Formula & Symmetry & System & Method & Result \\
\hline
Au4Pd3Y (100) surface & #71 & t_film = 5.9 Å & r²SCAN+SOC & near-Fermi-level density of states (DOS, window half-width ≈ 0.2 eV) 0.420 states/eV per atom \\
Al10CuNiMo4 & #47 & neutral missing molybdenum atom (VMo) (site 2 of 3), 32-site supercell & PBEsol & near-Fermi-level density of states (DOS, window half-width ≈ 0.4 eV) 0.406 states/eV per atom \\
Eu2GeAs2 & #36 & - & PBEsol & volume per atom 24.0 Å3/atom \\
GaZnAu6Ba2 & #166 & aluminum at the gallium position (AlGa), 1 out of 4 & HSE06 & near-Fermi-level density of states (DOS, window half-width ≈ 0.4 eV) 0.371 states/eV per atom \\
PdRhScMg (110) surface & #216 & t_film = 11.2 Å & optB86b-vdW & electron work function 4.18 eV \\
Sn2Au5Co & #6 & - & HISS & near-Fermi-level density of states (DOS, window half-width ≈ 0.4 eV) 0.261 states/eV per atom; DOS spin polarization near EF -0.52 %; largest local magnetic moment (spin contribution) 1.932 μB \\
InGaS2 & P63mc & - & PBEsol+D3(BJ) & calculated E_gap 0.95 eV \\
Al3RhMg3Si2 & #157 & neutral boron interstitial (B(i)), 54-site supercell & LDA & near-Fermi-level density of states (DOS, window half-width ≈ 0.4 eV) 0.307 states/eV per atom \\
NiPbF6 & R-3 & (10-10) surface, 6.0 Å film & PBEsol & ionisation energy 7.70 eV \\
In4PAs3 & #166 & - & PBEsol & near-Fermi-level density of states (DOS, window half-width ≈ 0.4 eV) 0.469 states/eV per atom \\
Au4Ca3Ge2 & #12 & neutral missing germanium atom (VGe), relative to the pure elements, supercell of 36 atoms & PBEsol & defect formation energy 1.40 eV \\
TcCaSrBaO6 & #82 & - & HSE06 & near-Fermi-level density of states (DOS, window half-width ≈ 0.4 eV) 0.480 states/eV per atom \\